Calculated properties

formula & symmetry & method & energy of formation [eV/atom] & expt. \\
\hline
IrBr2F2 & Cmmm & rev-vdW-DF2 & -0.91 & - \\
Y(NH2)3 & #173 & r2SCAN+D3 & -0.68 & - \\
NbBrCl3 & #12 & r2SCAN+rVV10 & -1.48 & - \\
Heusler ScPd2In & #225 & r2SCAN & -0.88 & - \\
ZnBe2S3 & #31 & r2SCAN & -1.11 & - \\
alpha-ThSi2-type LaGe2 & - & r2SCAN+rVV10 & -0.77 & - \\
Rb2GeBr6 & #225 & r2SCAN & -1.25 & - \\
PbBi2S4 & #62 & r2SCAN+rVV10 & -0.52 & - \\
Mg2TiO4 & #65 & r2SCAN & -3.08 & Mg2TiO4 (Fd-3m): formation enthalpy -2164 kJ/mol (298 K) \\
BaMgAs2O7 & #14 & r2SCAN+rVV10 & -2.22 & - \\
HfTi2B4 & P-4m2 & r2SCAN & -0.93 & - \\
LiMgSn & F-43m & r2SCAN & -0.21 & - \\